DFT results

At the hybrid DFT (HSE06) level, Y2AuCu (space group P4/mmm) shows a bulk modulus K of 79 GPa.